Computed values

TaB<sub>2</sub> (P6/mmm), point defect F<sub>i</sub>, P_HF = P_H<sub>2</sub> = 1 bar, solid solution only, compounds not considered | RPBE on rescaled r²SCAN geometries (remark: not checked against measurements; the real crystal is probably full of vacancies, unlike this ideal one) | log10 of the equilibrium concentration of dissolved F in atoms per host atom at 100 °C -90.7 | log10 of the equilibrium concentration of dissolved F in atoms per host atom at 400 °C -52.4 | log10 of the equilibrium concentration of dissolved F in atoms per host atom at 800 °C -34.6